Formula & Symmetry & Case & Method & Result & experiment \\
\hline
MoVZrN3 & P3m1 & at 4.5 GPa & PBE & a-axis length 3.057 Å; c-axis length 7.534 Å; theoretical density 7.627 g/cc; average nearest-neighbour interatomic distance 2.133 Å; mean distance d_avg of the 6 nearest atoms from the Zr site 2.233 Å & - \\
CaF2-type nickel disilicide & - & - & PBEsol & a-axis length 5.389 Å; theoretical density 4.875 g/cc; average nearest-neighbour interatomic distance 2.333 Å & a = 5.395 Å (fluorite), density 4.83 g/cm³ (cubic, 298 K) \\
In4Se3S & P3m1 & - & r2SCAN+D3(BJ) & a-axis length 3.984 Å; c-axis length 16.79 Å; theoretical density 5.239 g/cc; average nearest-neighbour interatomic distance 2.614 Å; minimum distance from S to its nearest neighbors 2.550 Å; longest S bond length in the first coordination shell 2.550 Å & - \\
Pb2SnS3 & I4/mmm & ε_[001] = -0.75%, uniaxial & PBE & a-axis length 4.219 Å; c-axis length 17.75 Å; theoretical density 6.615 g/cc; average nearest-neighbour interatomic distance 2.923 Å; minimum distance from S to its nearest neighbors 2.901 Å; longest S bond length in the first coordination shell 3.027 Å & - \\
Ag3Cu3SnSb & Pmm2 & at 8 GPa & PBEsol & a-axis length 4.397 Å; lattice parameter b 5.674 Å; c-axis length 4.936 Å; theoretical density 10.18 g/cc; average nearest-neighbour interatomic distance 2.724 Å; minimum distance from Ag to its nearest neighbors 2.705 Å & - \\
CoIr & R-3m & ε_[0001] = -2.4%, uniaxial & PBEsol & a-axis length 2.645 Å; c-axis length 12.16 Å; theoretical density 16.98 g/cc; average nearest-neighbour interatomic distance 2.537 Å; minimum distance from Ir to its nearest neighbors 2.537 Å; longest Ir bond length in the first coordination shell 2.645 Å & - \\
Fe7ScO12 & Cm & - & PBE+U & a-axis length 10.47 Å; lattice parameter b 7.397 Å; c-axis length 7.554 Å; interaxial angle β in the conventional cell 133.0 degrees & - \\
TiSi2O6 & C2 & - & PBEsol & a-axis length 9.401 Å; lattice parameter b 4.967 Å; c-axis length 5.689 Å; theoretical density 2.502 g/cc; average nearest-neighbour interatomic distance 1.647 Å; interaxial angle β in the conventional cell 91.36 degrees & - \\
FeCoYO4 & P-1 & - & PBE+U & a-axis length 3.510 Å; lattice parameter b 6.062 Å; c-axis length 8.654 Å & - \\
MnLi2O2F & Cc & -1% (001) biaxial strain & PBEsol & a-axis length 5.012 Å; lattice parameter b 8.654 Å; c-axis length 5.065 Å; theoretical density 3.858 g/cc; average nearest-neighbour interatomic distance 1.932 Å; minimum distance from O to its nearest neighbors 1.888 Å & - \\
Hf6Co7Al16 & Fm-3m & - & PBE & a-axis length 11.98 Å & - \\
Y2Tl2S3O & Pm & +2% (001) biaxial strain & PBEsol & a-axis length 6.762 Å; lattice parameter b 3.880 Å; c-axis length 7.719 Å; theoretical density 6.004 g/cc; average nearest-neighbour interatomic distance 2.614 Å; minimum distance from Y to its nearest neighbors 2.180 Å & - \\